Simulation summary

## Ba2SrCa in F-43m
DFT-r2SCAN results
remark: metallic, and in good metals electrons carry most of the heat
Pugh ratio (K/G): 1.65
longitudinal sound velocity: 2.60 km/s
speed of sound (transverse waves): 1.50 km/s
average sound velocity: 1.67 km/s
Debye temperature θD: 130 K
minimum lattice contribution to the thermal conductivity: 0.21 W/(m K)

## CaAg2GaAl in Imm2
DFT-r2SCAN results
remark: metallic, and in good metals electrons carry most of the heat
Pugh ratio (K/G): 3.98
longitudinal sound velocity: 3.89 km/s
speed of sound (transverse waves): 1.69 km/s
average sound velocity: 1.91 km/s
Debye temperature θD: 207 K
minimum lattice contribution to the thermal conductivity: 0.54 W/(m K)

## V2Cu in P21/m
DFT-r2SCAN results
remark: metallic, and in good metals electrons carry most of the heat
Pugh ratio (K/G): 2.38
longitudinal sound velocity: 5.92 km/s
speed of sound (transverse waves): 3.07 km/s
average sound velocity: 3.44 km/s
Debye temperature θD: 438 K
minimum lattice contribution to the thermal conductivity: 1.2 W/(m K)

## CaZnGe in P63/mmc
DFT-r2SCAN results
remark: metallic, and in good metals electrons carry most of the heat
Pugh ratio (K/G): 1.23
longitudinal sound velocity: 5.09 km/s
speed of sound (transverse waves): 3.18 km/s
average sound velocity: 3.51 km/s
Debye temperature θD: 375 K
minimum lattice contribution to the thermal conductivity: 0.82 W/(m K)

## C24H20Mn3N10O10 in P-1
r²SCAN+rVV10 results
Pugh ratio (K/G): 2.56
longitudinal sound velocity: 4.03 km/s
speed of sound (transverse waves): 2.04 km/s
average sound velocity: 2.29 km/s
Debye temperature θD: 315 K
minimum lattice contribution to the thermal conductivity: 0.96 W/(m K)

## K2Cu3Zn(PO4)3F in P21/m
DFT-r2SCAN results
Pugh ratio (K/G): 1.71
longitudinal sound velocity: 4.66 km/s
speed of sound (transverse waves): 2.67 km/s
average sound velocity: 2.97 km/s
Debye temperature θD: 379 K
minimum lattice contribution to the thermal conductivity: 1.0 W/(m K)

## Zr2Ni3CuAl2 in P3m1
DFT-r2SCAN results
remark: metallic, and in good metals electrons carry most of the heat
Pugh ratio (K/G): 2.05
longitudinal sound velocity: 6.15 km/s
speed of sound (transverse waves): 3.34 km/s
average sound velocity: 3.73 km/s
Debye temperature θD: 453 K
minimum lattice contribution to the thermal conductivity: 1.2 W/(m K)

## AuRhF6 in R-3
DFT-r2SCAN results
Pugh ratio (K/G): 2.20
longitudinal sound velocity: 3.32 km/s
speed of sound (transverse waves): 1.77 km/s
average sound velocity: 1.97 km/s
Debye temperature θD: 250 K
minimum lattice contribution to the thermal conductivity: 0.69 W/(m K)